Calculated properties

| crystal | space group | method | average DOS within approximately ±0.2 eV of the Fermi level [states/eV per atom] |
|---|---|---|---|
| AuCu$_{2}$La | Amm2, orthorhombic | BLYP | 0.503 |
| MoSe$_{4}$V | Cm, monoclinic | optB88-vdW | 0.634 |